With r2SCAN+U, we obtain for CoF6Ti [R-3, no. 148] a formation energy of -3.17 eV/atom.